First-principles data

monoclinic CsKSiSe$_{2}$S (C2/m)
functional: r2SCAN+SOC
valence spin splitting: 0.00 meV
valence spin splitting coefficient α: 0.00 eV Å
conduction spin splitting: 0.00 meV
conduction spin splitting coefficient α: 0.00 eV Å

YZr2Co2 (I4/mmm)
functional: r2SCAN
colour CIELAB (L*): 79
colour CIELAB (a*): -3
colour CIELAB (b*): -1
colour CIELAB (C*): 3

rhombohedral Sc$_{3}$O$_{3}$Se (R$\bar{3}$)
functional: r2SCAN
quadrupole coupling size (O): 1.09 MHz
highest NQR line (O): 0.315 MHz
field gradient Vzz (Se): 4.47 ×10²¹ V/m²
field gradient's asymmetry (Se): 0.00

hexagonal Ta$_{4}$GaC$_{2}$As (P$\bar{6}$m2)
functional: r2SCAN
electrons per atom (filled shells, Ta 5d): 3.9
band centre from the Fermi level (filled shells, Ta 5d): -3.90 eV
electrons per atom (filled shells, Ga 4s): 1.2
band centre from the Fermi level (filled shells, Ga 4s): -6.85 eV
electrons per atom (filled shells, Ga 4p): 2.2
band centre from the Fermi level (filled shells, Ga 4p): -3.25 eV

monoclinic PtCuAl$_{3}$ (P2$_{1}$/m)
functional: r2SCAN
mean Bader charge (Pt): -3.99 e
mean Bader charge (Cu): -1.13 e
mean Bader charge (Al): 1.70 e

Ba4Rh2In3 (C2/m)
functional: r2SCAN
log moment slope with log volume: -1.39
hydrostatic bulk modulus: 28.3 GPa

rhombohedral BaMoF$_{6}$ (R$\bar{3}$)
functional: r2SCAN+U
hole mass (in the ab plane): 20 m_e
hole mass (along c): 12 m_e

orthorhombic Ag$_{2}$BiO$_{3}$ (Pnn2)
functional: r2SCAN shifted to the HSE06 gap
computed onset above band gap: 0.06 eV
onset of direct absorption at 10 per μm: 1.87 eV
direct absorption at 589 nm: 30 per μm
efficiency of an ideal solar cell 0.5 μm thick by direct absorption: 28.4 %

orthorhombic Y$_{3}$SnTe$_{2}$ (Immm)
functional: r2SCAN+rVV10
shear modulus: 38.1 GPa
Young's modulus: 95.0 GPa
Poisson ratio: 0.25
density: 6.02 g/cm³
hydrostatic bulk modulus: 62.8 GPa
universal anisotropy index: 1.4

rhombohedral BaPbIn$_{2}$I$_{6}$ (R3)
functional: r2SCAN+rVV10
volume: 47 Å³ per atom

Sc2TiRh3 (P4/mmm)
functional: r2SCAN
mean Bader charge (Sc): 1.56 e
mean Bader charge (Ti): 1.50 e
mean Bader charge (Rh): -1.54 e

tetragonal yttrium dicarbide (I4/mmm)
functional: r2SCAN
mean Bader basin volume (Y): 13.7 Å³
mean Bader basin volume (C): 14.1 Å³

K2LaYTe4 (P2/m)
functional: r2SCAN+rVV10 shifted to the HSE06 gap
refractive index at 589 nm (perpendicular to the ab plane): 2.57
refractive index at 589 nm (along b): 2.85
refractive index at 589 nm (along a): 2.86

SrY2S4 (Cmcm)
functional: r2SCAN+rVV10
electrons per atom (filled shells, Y 4d): 1.8
electrons per atom (filled shells, S 3p): 5.0
band centre from the valence band top (filled shells, S 3p): -1.78 eV

orthorhombic CsNa$_{2}$Sb (Pmmn)
functional: r2SCAN+rVV10
electron mass (along c): 0.15 m_e
electron mass (along a): 0.18 m_e
electron mass (along b): 0.20 m_e

C8H15F6N2P (P21/m)
functional: r2SCAN+rVV10
field gradient Vzz (P): 0.38 ×10²¹ V/m²
field gradient's asymmetry (P): 0.09